- RuAl (space group Pm-3m), adsorbed C* on the (110) facet, C adsorbed in the middle of the terrace on unreconstructed vicinal (5 4 -1), binding to 1 terrace Ru, 10.9 Å wide terraces, one C every 10.3 Å along the [1-11] step direction: GGA-PBEsol height relative to the unrelaxed terrace 1.88 Å, closest C-Ru contact 1.69 Å